Relaxed structures from a DFT study of Pd at the Σ7 (321)[-111] symmetric tilt grain boundary in bcc Mo

They can include metastable forms and reference structures, such as a clean host or a free molecule. Learned potentials proposed many of the starting structures, and made any amorphous part.

A periodic cell (Mo149Pd), relaxed in r2SCAN with the first 20 atoms held:
150
Lattice="7.2764 6.8065 0 -6.3669 6.8065 0 0 0 25.7458" pbc="T T T"
Mo -0.894 1.156 0.536
Mo -4.533 7.961 0.536
Mo -1.804 7.962 0.536
Mo 0.925 7.962 0.536
Mo 3.654 7.962 0.536
Mo -1.869 3.673 0.943
Mo 0.859 3.672 0.943
Mo 3.588 3.673 0.943
Mo -0.05 10.479 0.943
Mo 2.678 10.479 0.943
Mo 0.036 1.312 23.963
Mo -3.602 8.119 23.963
Mo -0.873 8.119 23.963
Mo 1.855 8.119 23.963
Mo 4.584 8.119 23.963
Mo -2.767 5.698 24.999
Mo -0.039 5.698 24.999
Mo 2.69 5.698 24.999
Mo 5.419 5.698 24.999
Mo 1.78 12.504 24.999
Mo -5.47 6.005 2.044
Mo -2.741 6.005 2.046
Mo -0.011 6.004 2.043
Mo 2.717 6.004 2.044
Mo 5.446 6.006 2.044
Mo -0.014 1.697 2.895
Mo -3.655 8.505 2.899
Mo -0.924 8.504 2.895
Mo 1.805 8.505 2.896
Mo 4.535 8.505 2.896
Mo -3.641 4.085 3.638
Mo -0.912 4.082 3.636
Mo 1.817 4.086 3.64
Mo -1.82 10.892 3.635
Mo 0.907 10.892 3.638
Mo -4.567 6.528 4.544
Mo -1.839 6.522 4.536
Mo 0.888 6.524 4.534
Mo 3.62 6.524 4.537
Mo 6.349 6.528 4.538
Mo -1.834 2.163 5.379
Mo 0.892 2.162 5.381
Mo -2.745 8.97 5.373
Mo -0.021 8.97 5.375
Mo 2.715 8.967 5.369
Mo -2.738 4.583 6.193
Mo -0.007 4.584 6.194
Mo 2.721 4.582 6.186
Mo -0.913 11.391 6.19
Mo 1.815 11.391 6.189
Mo -0.917 7.024 7.046
Mo 1.812 7.028 7.043
Mo 4.54 7.028 7.045
Mo -0.007 0.226 7.058
Mo -3.648 7.031 7.052
Mo -0.921 2.647 7.926
Mo 1.816 2.659 7.925
Mo -1.835 9.457 7.917
Mo 0.911 9.452 7.901
Mo 3.63 9.453 7.924
Mo -4.555 5.061 8.7
Mo -1.83 5.057 8.69
Mo 0.9 5.059 8.693
Mo 3.631 5.062 8.684
Mo 0.002 11.872 8.692
Mo -2.729 7.525 9.55
Mo 0.005 7.535 9.551
Mo 2.725 7.518 9.567
Mo 5.454 7.518 9.568
Mo -5.431 7.579 9.593
Mo -2.724 3.096 10.54
Mo -0.041 3.115 10.547
Mo -0.818 9.885 10.464
Mo 1.84 9.905 10.545
Pd 2.848 3.118 10.789
Mo -3.682 5.526 11.081
Mo -0.967 5.534 11.078
Mo 1.746 5.522 11.073
Mo 4.485 5.455 11.084
Mo 0.859 12.321 11.079
Mo -0.892 1.101 12.126
Mo -1.802 7.936 12.098
Mo 0.938 7.919 12.127
Mo 3.671 7.906 12.116
Mo -4.56 7.88 12.187
Mo -2.756 5.635 13.399
Mo -0.038 5.627 13.396
Mo 2.688 5.649 13.392
Mo 5.434 5.643 13.398
Mo 1.792 12.401 13.4
Mo -1.792 3.119 13.835
Mo 0.928 3.115 13.848
Mo -2.712 9.941 13.845
Mo 0.012 9.928 13.824
Mo 2.761 9.918 13.827
Mo -4.549 7.583 14.921
Mo -1.827 7.6 14.905
Mo 0.902 7.598 14.912
Mo 3.637 7.592 14.913
Mo 6.369 7.587 14.915
Mo -3.635 5.1 15.767
Mo -0.908 5.106 15.765
Mo 1.816 5.109 15.766
Mo 4.544 5.103 15.759
Mo 0.909 11.905 15.771
Mo -0.005 2.714 16.51
Mo 2.722 2.718 16.51
Mo -0.919 9.521 16.51
Mo 1.81 9.521 16.509
Mo 4.542 9.52 16.511
Mo -5.442 7.087 17.411
Mo -2.715 7.089 17.409
Mo 0.01 7.09 17.408
Mo 2.74 7.086 17.408
Mo 5.469 7.087 17.409
Mo -1.807 4.647 18.246
Mo 0.92 4.647 18.246
Mo 3.648 4.648 18.245
Mo 0.009 11.453 18.245
Mo 2.74 11.452 18.247
Mo -0.907 2.229 19.065
Mo 1.822 2.229 19.064
Mo -1.817 9.036 19.063
Mo 0.913 9.035 19.064
Mo 3.641 9.035 19.064
Mo -3.63 6.593 19.923
Mo -0.902 6.594 19.921
Mo 1.825 6.595 19.922
Mo 4.555 6.594 19.922
Mo 0.917 13.4 19.923
Mo -2.719 4.167 20.791
Mo 0.01 4.168 20.793
Mo 2.738 4.168 20.792
Mo -0.9 10.974 20.791
Mo 1.829 10.974 20.791
Mo 0.912 1.758 21.573
Mo -2.726 8.565 21.573
Mo 0.003 8.565 21.572
Mo 2.731 8.564 21.572
Mo 5.46 8.564 21.572
Mo -4.55 6.097 22.437
Mo -1.821 6.097 22.437
Mo 0.907 6.098 22.437
Mo 3.636 6.098 22.436
Mo 6.365 6.097 22.436
Mo -0.918 3.724 23.407
Mo 1.811 3.724 23.407
Mo -1.828 10.53 23.406
Mo 0.901 10.53 23.406
Mo 3.629 10.53 23.406

A slab (Mo149Pd), relaxed in r2SCAN with the first 20 atoms held:
150
Lattice="7.2764 6.8065 0 -6.3669 6.8065 0 0 0 37.22" pbc="T T F"
Mo 0.014 1.483 17.141
Mo -3.624 8.29 17.141
Mo -0.895 8.29 17.141
Mo 1.833 8.29 17.141
Mo 4.562 8.29 17.141
Mo -2.746 5.765 18.059
Mo -0.018 5.765 18.059
Mo 2.711 5.765 18.059
Mo 5.44 5.765 18.059
Mo 1.801 12.571 18.059
Mo -0.871 1.008 19.441
Mo -4.51 7.814 19.441
Mo -1.781 7.814 19.441
Mo 0.948 7.814 19.441
Mo 3.676 7.814 19.441
Mo -1.858 3.556 19.504
Mo 0.871 3.555 19.504
Mo 3.599 3.556 19.504
Mo -0.039 10.362 19.504
Mo 2.69 10.362 19.504
Pd 2.66 5.781 6.418
Mo -2.718 5.766 6.492
Mo -0.131 5.79 6.503
Mo 5.543 5.761 6.497
Mo 1.823 12.568 6.51
Mo -0.027 10.186 7.244
Mo 2.699 10.184 7.248
Mo -1.835 3.381 7.255
Mo 0.9 3.406 7.264
Mo -2.717 10.128 7.27
Mo -0.886 0.948 7.947
Mo 0.93 7.72 7.976
Mo -4.543 7.756 7.951
Mo -1.815 7.766 7.963
Mo 3.678 7.8 7.966
Mo -3.599 5.324 8.834
Mo -0.89 5.325 8.83
Mo 4.557 5.336 8.781
Mo 0.949 12.13 8.827
Mo 1.818 5.324 8.868
Mo 2.777 2.902 9.647
Mo -2.691 2.892 9.656
Mo 0.04 2.891 9.65
Mo -0.86 9.71 9.657
Mo 1.858 9.697 9.66
Mo -5.42 7.271 10.505
Mo -2.698 7.278 10.503
Mo 0.027 7.276 10.502
Mo 2.763 7.264 10.486
Mo 5.489 7.266 10.493
Mo -1.808 4.829 11.377
Mo 0.922 4.827 11.365
Mo 3.656 4.831 11.363
Mo 0.005 11.639 11.36
Mo 2.74 11.636 11.373
Mo -0.901 2.405 12.199
Mo 1.829 2.403 12.201
Mo -1.81 9.207 12.203
Mo 0.921 9.207 12.201
Mo 3.648 9.2 12.196
Mo -3.631 6.777 13.043
Mo -0.901 6.773 13.037
Mo 1.827 6.777 13.034
Mo 4.555 6.777 13.038
Mo 0.917 13.584 13.037
Mo -2.717 4.347 13.895
Mo 0.015 4.345 13.902
Mo 2.74 4.346 13.891
Mo -0.895 11.155 13.891
Mo 1.832 11.151 13.89
Mo 0.919 1.924 14.706
Mo -2.717 8.733 14.705
Mo 0.011 8.731 14.705
Mo 2.739 8.732 14.705
Mo 5.466 8.731 14.705
Mo -4.548 6.284 15.543
Mo -1.819 6.284 15.545
Mo 0.911 6.285 15.544
Mo 3.638 6.284 15.541
Mo 6.367 6.283 15.541
Mo -0.894 3.863 16.469
Mo 1.837 3.863 16.477
Mo -1.804 10.67 16.474
Mo 0.924 10.67 16.473
Mo 3.653 10.669 16.473
Mo -2.75 5.81 20.866
Mo -0.02 5.809 20.866
Mo 2.708 5.81 20.866
Mo 5.437 5.81 20.867
Mo 1.799 12.616 20.866
Mo 0.005 1.531 21.752
Mo -3.633 8.338 21.752
Mo -0.904 8.337 21.752
Mo 1.824 8.337 21.752
Mo 4.553 8.337 21.752
Mo -3.628 3.906 22.44
Mo -0.9 3.906 22.44
Mo 1.829 3.906 22.44
Mo -1.809 10.713 22.44
Mo 0.919 10.713 22.44
Mo -4.562 6.332 23.366
Mo -1.833 6.332 23.366
Mo 0.896 6.332 23.366
Mo 3.624 6.332 23.366
Mo 6.353 6.332 23.366
Mo -1.83 1.971 24.19
Mo 0.899 1.971 24.19
Mo -2.74 8.777 24.19
Mo -0.011 8.778 24.19
Mo 2.717 8.777 24.19
Mo -2.734 4.386 25.005
Mo -0.005 4.386 25.006
Mo 2.724 4.386 25.006
Mo -0.914 11.192 25.005
Mo 1.814 11.192 25.006
Mo -0.007 0.011 25.859
Mo -3.645 6.818 25.859
Mo -0.917 6.818 25.859
Mo 1.812 6.818 25.859
Mo 4.541 6.818 25.859
Mo -0.895 2.454 26.721
Mo 1.833 2.454 26.721
Mo -1.805 9.26 26.721
Mo 0.924 9.26 26.721
Mo 3.653 9.26 26.722
Mo -4.524 4.879 27.568
Mo -1.796 4.879 27.568
Mo 0.933 4.879 27.568
Mo 3.662 4.879 27.568
Mo 0.024 11.686 27.568
Mo -5.44 7.314 28.402
Mo -2.711 7.314 28.402
Mo 0.017 7.314 28.402
Mo 2.746 7.314 28.402
Mo 5.475 7.314 28.402
Mo -2.735 2.934 29.27
Mo -0.006 2.934 29.27
Mo 2.723 2.934 29.27
Mo -0.916 9.74 29.27
Mo 1.813 9.741 29.27
Mo -3.695 5.359 29.974
Mo -0.966 5.359 29.974
Mo 1.763 5.359 29.975
Mo 4.491 5.359 29.974
Mo 0.853 12.165 29.974
Mo -4.576 7.757 30.718
Mo -1.847 7.757 30.718
Mo 0.882 7.757 30.718
Mo 3.611 7.757 30.718
Mo 6.339 7.757 30.718

A slab (Mo150Pd), relaxed in r2SCAN with the first 20 atoms held:
151
Lattice="7.2764 6.8065 0 -6.3669 6.8065 0 0 0 37.22" pbc="T T F"
Mo 0.014 1.483 17.141
Mo -3.624 8.29 17.141
Mo -0.895 8.29 17.141
Mo 1.833 8.29 17.141
Mo 4.562 8.29 17.141
Mo -2.746 5.765 18.059
Mo -0.018 5.765 18.059
Mo 2.711 5.765 18.059
Mo 5.44 5.765 18.059
Mo 1.801 12.571 18.059
Mo -0.871 1.008 19.441
Mo -4.51 7.814 19.441
Mo -1.781 7.814 19.441
Mo 0.948 7.814 19.441
Mo 3.676 7.814 19.441
Mo -1.858 3.556 19.504
Mo 0.871 3.555 19.504
Mo 3.599 3.556 19.504
Mo -0.039 10.362 19.504
Mo 2.69 10.362 19.504
Pd 0.034 1.389 5.677
Mo -2.745 5.744 6.491
Mo 0.013 5.767 6.495
Mo 2.753 5.789 6.51
Mo 5.467 5.829 6.483
Mo 1.848 12.546 6.48
Mo -1.844 3.356 7.202
Mo 0.894 3.423 7.201
Mo 3.615 3.401 7.234
Mo -0.03 10.199 7.246
Mo 2.713 10.156 7.243
Mo -4.522 7.756 7.912
Mo -1.816 7.76 7.947
Mo 6.333 7.738 8.025
Mo 0.914 7.755 7.955
Mo 3.646 7.761 7.979
Mo -3.595 5.319 8.815
Mo -0.871 5.323 8.808
Mo 1.861 5.343 8.833
Mo 4.579 5.323 8.831
Mo 0.948 12.134 8.818
Mo 0.038 2.896 9.642
Mo 2.762 2.895 9.64
Mo -0.87 9.707 9.649
Mo -2.689 2.897 9.666
Mo 1.861 9.704 9.659
Mo -5.418 7.269 10.497
Mo -2.701 7.271 10.49
Mo 0.026 7.273 10.496
Mo 2.752 7.268 10.508
Mo 5.478 7.262 10.533
Mo -1.809 4.832 11.367
Mo 0.919 4.829 11.364
Mo 3.648 4.825 11.369
Mo 0.014 11.636 11.371
Mo 2.74 11.641 11.371
Mo -0.896 2.402 12.2
Mo 1.829 2.4 12.195
Mo -1.811 9.208 12.195
Mo 0.918 9.207 12.2
Mo 3.646 9.212 12.205
Mo -3.629 6.779 13.038
Mo -0.904 6.778 13.035
Mo 1.824 6.779 13.04
Mo 4.556 6.78 13.037
Mo 0.92 13.585 13.043
Mo -2.713 4.347 13.891
Mo 0.015 4.347 13.892
Mo 2.741 4.346 13.892
Mo -0.896 11.152 13.893
Mo 1.834 11.155 13.893
Mo 0.92 1.927 14.704
Mo -2.719 8.733 14.703
Mo 0.008 8.734 14.704
Mo 2.738 8.733 14.706
Mo 5.468 8.734 14.707
Mo -4.545 6.284 15.543
Mo -1.818 6.285 15.543
Mo 0.91 6.284 15.543
Mo 3.639 6.284 15.545
Mo 6.368 6.285 15.543
Mo -0.895 3.864 16.473
Mo 1.834 3.863 16.473
Mo -1.805 10.67 16.474
Mo 0.924 10.67 16.474
Mo 3.653 10.671 16.474
Mo -2.749 5.81 20.866
Mo -0.021 5.81 20.867
Mo 2.708 5.81 20.867
Mo 5.436 5.81 20.866
Mo 1.798 12.617 20.866
Mo 0.005 1.531 21.752
Mo -3.633 8.338 21.752
Mo -0.905 8.338 21.752
Mo 1.824 8.338 21.752
Mo 4.553 8.338 21.752
Mo -3.629 3.907 22.44
Mo -0.9 3.907 22.44
Mo 1.828 3.907 22.44
Mo -1.81 10.713 22.44
Mo 0.919 10.713 22.44
Mo -4.562 6.332 23.366
Mo -1.833 6.332 23.366
Mo 0.895 6.332 23.366
Mo 3.624 6.333 23.366
Mo 6.353 6.332 23.366
Mo -1.831 1.971 24.19
Mo 0.898 1.972 24.19
Mo -2.74 8.778 24.19
Mo -0.011 8.778 24.19
Mo 2.717 8.778 24.19
Mo -2.734 4.386 25.006
Mo -0.005 4.386 25.006
Mo 2.724 4.386 25.006
Mo -0.915 11.193 25.006
Mo 1.814 11.193 25.006
Mo -0.007 0.012 25.859
Mo -3.646 6.818 25.859
Mo -0.917 6.818 25.859
Mo 1.812 6.818 25.859
Mo 4.54 6.818 25.859
Mo -0.896 2.454 26.722
Mo 1.833 2.454 26.721
Mo -1.805 9.261 26.721
Mo 0.923 9.261 26.721
Mo 3.652 9.261 26.721
Mo -4.525 4.88 27.568
Mo -1.796 4.88 27.568
Mo 0.933 4.88 27.568
Mo 3.661 4.88 27.568
Mo 0.023 11.686 27.568
Mo -5.44 7.315 28.402
Mo -2.712 7.315 28.402
Mo 0.017 7.315 28.402
Mo 2.746 7.315 28.402
Mo 5.474 7.315 28.402
Mo -2.735 2.935 29.27
Mo -0.006 2.935 29.27
Mo 2.722 2.935 29.27
Mo -0.916 9.741 29.27
Mo 1.813 9.741 29.27
Mo -3.695 5.36 29.975
Mo -0.966 5.36 29.975
Mo 1.762 5.36 29.975
Mo 4.491 5.36 29.975
Mo 0.853 12.166 29.975
Mo -4.576 7.758 30.719
Mo -1.847 7.758 30.719
Mo 0.881 7.758 30.719
Mo 3.61 7.758 30.719
Mo 6.339 7.758 30.719

A slab (Mo149Pd), relaxed in r2SCAN with the first 20 atoms held:
150
Lattice="7.2764 6.8065 0 -6.3669 6.8065 0 0 0 37.22" pbc="T T F"
Mo 0.014 1.483 17.141
Mo -3.624 8.29 17.141
Mo -0.895 8.29 17.141
Mo 1.833 8.29 17.141
Mo 4.562 8.29 17.141
Mo -2.746 5.765 18.059
Mo -0.018 5.765 18.059
Mo 2.711 5.765 18.059
Mo 5.44 5.765 18.059
Mo 1.801 12.571 18.059
Mo -0.871 1.008 19.441
Mo -4.51 7.814 19.441
Mo -1.781 7.814 19.441
Mo 0.948 7.814 19.441
Mo 3.676 7.814 19.441
Mo -1.858 3.556 19.504
Mo 0.871 3.555 19.504
Mo 3.599 3.556 19.504
Mo -0.039 10.362 19.504
Mo 2.69 10.362 19.504
Mo -2.729 5.769 6.502
Mo 0 5.769 6.502
Mo 2.728 5.769 6.502
Mo 5.457 5.769 6.502
Mo 1.819 12.576 6.502
Mo -1.847 3.37 7.244
Mo 0.881 3.371 7.244
Mo -2.757 10.177 7.244
Mo -0.028 10.177 7.244
Mo 2.7 10.177 7.244
Mo -4.532 7.753 7.953
Mo -1.803 7.753 7.953
Mo 0.925 7.753 7.953
Mo 3.654 7.753 7.953
Mo 6.383 7.753 7.953
Mo -3.596 5.324 8.819
Mo -0.867 5.324 8.819
Mo 1.861 5.324 8.819
Mo 4.59 5.324 8.819
Mo 0.952 12.131 8.819
Mo -2.683 2.894 9.652
Mo 0.046 2.894 9.652
Mo 2.774 2.894 9.652
Mo -0.864 9.7 9.652
Mo 1.865 9.7 9.652
Mo -5.42 7.267 10.499
Mo -2.691 7.267 10.499
Mo 0.038 7.267 10.499
Mo 2.766 7.267 10.499
Mo 5.495 7.267 10.499
Mo -1.803 4.828 11.368
Mo 0.925 4.829 11.368
Mo 3.654 4.829 11.368
Mo 0.016 11.635 11.368
Mo 2.744 11.635 11.368
Mo -0.895 2.399 12.199
Mo 1.833 2.399 12.199
Mo -1.805 9.206 12.199
Mo 0.924 9.206 12.199
Mo 3.652 9.206 12.199
Mo -3.628 6.777 13.038
Mo -0.899 6.777 13.038
Mo 1.83 6.777 13.038
Mo 4.559 6.777 13.038
Mo 0.92 13.584 13.038
Mo -2.712 4.346 13.891
Mo 0.017 4.346 13.891
Mo 2.746 4.345 13.891
Mo -0.892 11.152 13.891
Mo 1.836 11.152 13.891
Mo 0.922 1.926 14.704
Mo -2.716 8.733 14.704
Mo 0.013 8.732 14.704
Mo 2.741 8.732 14.704
Mo 5.47 8.732 14.704
Mo -4.544 6.284 15.542
Mo -1.816 6.284 15.542
Mo 0.913 6.284 15.542
Mo 3.642 6.284 15.542
Mo 6.37 6.284 15.542
Mo -0.894 3.863 16.473
Mo 1.834 3.864 16.473
Mo -1.803 10.67 16.473
Mo 0.925 10.67 16.473
Mo 3.654 10.67 16.473
Mo -2.75 5.813 20.868
Mo -0.024 5.814 20.868
Mo 2.707 5.812 20.864
Mo 5.436 5.812 20.867
Mo 1.799 12.62 20.867
Mo 0.007 1.534 21.753
Mo -3.633 8.34 21.752
Mo -0.903 8.343 21.75
Mo 1.825 8.341 21.752
Mo 4.555 8.341 21.751
Mo -3.627 3.91 22.443
Mo -0.899 3.91 22.436
Mo 1.828 3.91 22.433
Mo -1.81 10.717 22.441
Mo 0.922 10.719 22.44
Mo -4.559 6.337 23.367
Mo -1.833 6.338 23.366
Mo 0.899 6.338 23.368
Mo 3.626 6.338 23.369
Mo 6.355 6.337 23.368
Mo -1.829 1.975 24.194
Mo 0.9 1.982 24.191
Mo -2.734 8.788 24.191
Mo -0.007 8.788 24.188
Mo 2.725 8.785 24.189
Mo -2.725 4.395 25.003
Mo -0.001 4.397 25.006
Mo 2.727 4.394 25.005
Mo -0.904 11.2 25.001
Mo 1.813 11.203 25.017
Mo -0.004 0.019 25.86
Mo -3.639 6.829 25.86
Mo -0.911 6.832 25.859
Mo 1.813 6.833 25.86
Mo 4.539 6.821 25.868
Mo -0.89 2.472 26.72
Mo 1.831 2.466 26.721
Mo -1.793 9.279 26.73
Mo 0.935 9.264 26.719
Mo 3.66 9.269 26.724
Mo 3.662 4.873 27.509
Mo -4.513 4.894 27.56
Mo -1.792 4.892 27.566
Mo 0.939 4.899 27.578
Mo 0.013 11.705 27.59
Mo -5.423 7.333 28.4
Mo -2.697 7.331 28.401
Mo 0.026 7.325 28.389
Mo 2.774 7.301 28.43
Mo 5.505 7.346 28.398
Mo 2.736 2.969 29.248
Mo -0.008 2.941 29.278
Mo -2.755 2.955 29.292
Mo -0.888 9.711 29.278
Mo 1.821 9.755 29.266
Mo -3.692 5.38 29.993
Mo -0.953 5.365 29.984
Mo 1.688 5.386 29.993
Pd 4.463 5.355 30.008
Mo 0.941 12.173 29.961
Mo 6.338 7.75 30.686
Mo -4.563 7.799 30.697
Mo -1.802 7.767 30.711
Mo 0.91 7.789 30.728
Mo 3.548 7.87 30.736
